[MACE-MPA-0 (machine-learned potential)] RhV (No. 123), (1 0 1) surface plane, 6.5 Å film: surface energy = 2.0 J/m2
[HSE06 hybrid DFT] Si4C (R-3m), (11-20) surface, 5.2 Å film (remark: doubtful: it includes the strain energy of another functional's geometry): surface energy = 1.1 J/m2
[r2SCAN meta-GGA] GaIr2Ti8 (No. 12), (0 0 1) surface plane, 11.9 Å film: surface energy = 2.5 J/m2
[DFT (PBEsol)] V3S4 (C2/m), (010) surface, 7.9 Å film (remark: not the ground state): surface energy = 1.2 J/m2
[DFT (PBEsol)] Sc5Sb4S (No. 139), (1 1 0) surface plane, 5.7 Å film: surface energy = 0.6 J/m2
[r2SCAN+D3(BJ)-ATM] Pd8SnAs2 (P-1), (100) surface, 13.4 Å film: surface energy = 1.4 J/m2
[r2SCAN meta-GGA] MgCuSb (P63mc), (10-10) surface, 7.5 Å film: surface energy = 0.9 J/m2
[r2SCAN meta-GGA] InGaF6 (R-3), (11-20) surface, 10.3 Å film: surface energy = 0.8 J/m2